First-principles data

[r2SCAN+D3(BJ)] TiSeS (P3m1, trigonal): mean atomic volume = 20.8 Å3/atom